Calculated properties

ScSi in No. 63, stoichiometric composition | r2SCAN + transition-state theory with r2SCAN vibrations (remark: this method missed its lab check on diffusion in compounds; a lower path may exist) | activation energy for net-transport (not tracer) diffusion of Si along the b axis at 300 °C: 5.14 eV | log10 of the mass-transport (non-tracer) diffusion coefficient of Si along the b axis in cm²/s at 100 °C: -68.2 | log10 of the mass-transport (non-tracer) diffusion coefficient of Si along the b axis in cm²/s at 300 °C: -43.9 | log10 of the mass-transport (non-tracer) diffusion coefficient of Si along the b axis in cm²/s at 400 °C: -37.2 | pre-exponential factor of the net-transport (non-tracer) diffusion coefficient of Si along the b axis: 20 cm²/s | ΔV* for Si diffusion ∥ b (net transport, not tracer): 0.54 atomic volumes
amorphous In-Ga-Zn oxide (In:Ga:Zn = 4:2:3), H atom (of a hydroxyl; nearest O at 0.979 and 2.06 Å; its O has Zn at 2.03 Å (which has 4 O), Zn at 2.05 Å (5 O), In at 2.26 Å (5 O)) at interstitial H (charge +1; as a hydroxyl; nearest metals Zn at 2.3 Å, Zn at 2.4 Å, Zn at 2.4 Å, In at 2.5 Å and Ga at 3.0 Å) | r2SCAN (remark: such values missed their lab check, which had only other elements; a learned potential made the glass) | ²H quadrupole coupling constant C_Q: 0.252 MHz | quadrupolar asymmetry: 0.02
substitutional nitrogen impurity (N_O) in an amorphous oxide of Ga and Zn in the atomic ratio 1:1, oxygen site, original nearest neighbors: Ga 1.79 Å, Zn 1.90 Å, Zn 1.95 Å | HSE06 (relaxed in HSE06) (remark: a learned potential made the glass; not checked against measurements, and a related check on crystals missed; one site in one model; includes a lasting rearrangement of the glass) | effective correlation energy U: 0.30 eV
aqueous half-reaction [VO2Cl(H2O)3] + H⁺ + e⁻ ⇌ [VOCl(OH)(H2O)2] + H2O | ωB97M-V/SMD//B3LYP-D4 with no outer waters (remark: this method missed its lab check; the method's mean absolute error on like measurements is 0.49 V) | standard reduction potential E° versus the standard hydrogen electrode: 1.18 V
Si-doped polar orthorhombic ZrO$_2$ (Pca2₁) with Si on 6.25% of cation sites, (111) layer, +1% biaxial strain, one quasi-random Zr$_{30}$Si$_2$O$_{64}$ structure, lowest polarization-inversion path found with no constraint on the path, 32 formula units | LDA (remark: not checked against measurements; the polar phase is strongly distorted; the path passes a structure below both polar states) | ferroelectric switching energy barrier: 4.6 meV per formula unit
unimolecular decomposition of C$_2$H$_5$F(g) to CH$_2$FCH$_2$(g) and H(g), parent molecule: fluoroethane | ωB97M-V//ωB97X-D3(BJ) (remark: not checked against measurements) | 0 K bond dissociation energy: 4.35 eV
amorphous multicomponent oxide with In, Ga and Zn cations in a mole ratio of 2:1:1, O atom (bonded to 2 In and 2 Zn at 1.96 to 2.18 Å), pristine structure from quench run 4 | r2SCAN (remark: such values missed their lab check; a learned potential made the glass) | C_Q(¹⁷O): 1.72 MHz | quadrupolar asymmetry: 0.50
transition state in the aqueous cleavage of the Si-H bond of Si(SiH3)3-H (a cluster model of silicon) by HCl, 3 further explicit waters, etchant at 1 mol/L, its parts already together, direct path with no adduct; at this point: Si-Cl forms, Si-H breaks and H transfer | ωB97M-V/SMD//B3LYP-D4 | Wiberg index of the scissile Si–H bond to the leaving group: 0.34 | central Si atomic charge (IAO): 0.15 e | partial charge on the leaving hydrogen from intrinsic atomic orbital analysis: -0.22 e | Wiberg bond index of the forming Si–Cl bond: 0.44
the gas-phase ligand exchange PtF6 + AlH3 → PtHF5 + AlH2F | ωB97X-D3(BJ) (remark: a species has a lower, rearranged form) | entropy of reaction at 298 K and 1 bar: 54.0 J/(mol K) | zero-point energy correction to the reaction enthalpy: 4.0 kJ mol⁻¹
bare AlN(10-10), C atom (bonded to 3 H and In) of intact adsorbed InMe3, coverage 1.08 per nm² | PBEsol ΔSCF on r2SCAN+rVV10 geometries (remark: not checked against measurements; partly dissociated, with a bond stretched by over 18%; at best metastable, as a reacted form is lower) | C 1s core-level shift relative to C bonded to 3 H and In in gas-phase InMe3: -0.22 eV
H$_3$PO$_4$-mediated Si–O bond scission in the SiO$_2$ model cluster SiF$_3$-OSiH$_3$ in water, associative pathway, 3 additional explicit waters, etchant concentration 1 mol/L | ωB97M-V/SMD//B3LYP-D4 (remark: this method missed its lab check) | electronic energy of the reactant complex relative to the isolated reactants: -38.0 kJ mol⁻¹ | ΔE‡_el (separated reactants → TS1, Si-O bond formation): -39.5 kJ mol⁻¹ | electronic energy change from the separated reactants to the first intermediate (adduct): -54.8 kJ mol⁻¹ | E$_{el}$(TS2, Si–O forming) − E$_{el}$(separated reactants): -36.4 kJ mol⁻¹ | electronic energy ΔE of intermediate 2 (adduct) referenced to the free reactants: -63.5 kJ mol⁻¹ | electronic energy of the third transition state (hydrogen transfer) with respect to the separated reactants: -53.4 kJ mol⁻¹
clean TiN(100) surface, (benzene)(1,3-cyclohexadiene)ruthenium adsorbed on a full inhibitor layer of aniline (bound by aniline → C6H6N* + ½ H2; 4.5 per nm²), less one molecule per cell,, 10 Pa gas pressure, 1.78 nm² cell | transition-state theory on rev-vdW-DF2//r2SCAN+rVV10 (remark: not checked against measurements; its electronic state is in doubt; with estimated vibrations) | log10 θ$_{eq}$ of the intact molecule at 250 °C, neglecting reactions: -9.1
reaction Ti(CH3)(Cp)* → Ti(CH3)* + (Cp)* on Si-terminated C49-TiSi2(021) (axes a < c < b) | harmonic transition-state theory on r2SCAN+rVV10//rev-vdW-DF2 (remark: the same calculation in rev-vdW-DF2 missed its lab check on barriers; a much lower path may exist; DFT didn't follow the whole path) | log10 k$_{fwd}$ (s⁻¹) at 200 °C: -4.5 | log10 k$_{fwd}$ (s⁻¹) at 300 °C: -1.3 | log10 k$_{fwd}$ (s⁻¹) at 400 °C: 1.0 | log10 of the reverse rate coefficient in s⁻¹ per surface site at 300 °C, for unit coverages of the reacting species: 7.8
H-loss channel forming AsH(CF$_3$)⁻ in DEA to gaseous AsH$_2$(CF$_3$) | CCSD(T)//ωB97X-D3(BJ) (remark: not checked against measurements) | thermochemical threshold E$_{th}$(0 K): 1.17 eV
lone Pd adatom on a coherently strained 2 ML Pd overlayer on Ru(0001) | r2SCAN+rVV10 (remark: the added element's arrangement is assumed) | nearest-neighbour distance to Pd at the preferred adsorption site: 2.58 Å | vertical distance above the outermost atom of the clean surface, at the minimum-energy site: 2.00 Å | Bader charge in the most favourable adsorption site: 0.06 e | adatom spin moment magnitude (Hirshfeld) at the preferred adsorption site: 0.21 μ_B | energy cost of moving from the fcc to the hcp hollow: 0.036 eV
electron-induced heterolytic cleavage IrH(PF$_3$)$_4$ → Ir(PF$_3$)$_4$⁺ + H⁻ in the gas phase | B2GP-PLYP-D3(BJ)//ωB97X-D3(BJ) (remark: not checked against measurements) | thermochemical threshold E$_{th}$(0 K): 10.00 eV